Task: estimate the r2SCAN result for TiNbVIn [P4/mmm].
Answer: D_calc 7.24 g/cm³, energy relative to the most stable decomposition products 43 meV atom⁻¹, cohesive energy (E_coh) 4.68 eV/atom and density of states at the Fermi energy 0.78 per eV per atom